Calculated properties

r2SCAN meta-GGA gives F on C's site at the Si core of the basal 90° Shockley partial in SiC (space group P63mc) (4H polytype, Burgers vector 1/3⟨1-100⟩, line along ⟨11-20⟩, glide plane (0001), core structure: glide set, with the double-period reconstruction, one defect per 12.3 Å of line) (remark: this method missed its lab check in Si) a binding energy to the dislocation (positive if they attract, Fermi level 0.48 eV above the valence band) of 1.82 eV and a binding energy to the dislocation (positive if they attract, Fermi level 2.4 eV above the valence band) of 3.41 eV.

HSE06 on r2SCAN geometries gives Mg substituting for Si at the 90° Shockley partial in Si (space group Fd-3m) (Burgers vector 1/6⟨112⟩, line along ⟨110⟩, glide plane (111), core structure: glide set, with the double-period reconstruction, one defect per 15.4 Å of line) (remark: the same calculation in r2SCAN missed its lab check) a binding energy to the dislocation (positive if they attract, Fermi level 0.09 eV above the valence band) of 1.26 eV and a binding energy to the dislocation (positive if they attract, Fermi level 0.97 eV above the valence band) of 1.04 eV.

r2SCAN on PBEsol geometries gives Ag solute substituting for Mo at the 71° mixed dislocation with Burgers vector 1/2⟨111⟩ in Mo (space group Im-3m) (b = 1/2⟨111⟩, line direction ⟨111⟩, slip plane (110), defect spacing of 8.1 Å along the line) (remark: this method missed its lab check in other metals) a binding energy to the dislocation (positive if they attract) of 0.95 eV.

HSE06 on r2SCAN geometries gives C_Ga substitutional defect at a 90° Shockley partial with Ga core in As1 Ga1 (space group F-43m) (Burgers vector 1/6⟨112⟩, line along ⟨110⟩, glide plane (111), core structure: glide set, with the double-period reconstruction, one defect per 16.0 Å of line) (remark: the same calculation in r2SCAN missed its lab check in Si; includes the potential of a charged line, which depends on the cell) a binding energy to the dislocation (positive if they attract, Fermi level 0.45 eV above the valence band) of 1.26 eV and a binding energy to the dislocation (positive if they attract, Fermi level 1.19 eV above the valence band) of 1.26 eV.